{"compound": "hexagonal Ti5Rh3", "space_group": "P63/mcm", "method": "optB88-vdW", "density of states within about 0.4 eV of the Fermi level [states/eV per atom]": 1.194}
{"compound": "tetragonal MgGa2Te4", "space_group": "I-4", "system": "Bi atom occupying a Mg lattice site, 1-in-5 replacement", "method": "r2SCAN+D3(BJ)", "remark": "doubtful: a missing or small moment may come from starting with too little spin, or none", "substitution energy [eV]": 3.22}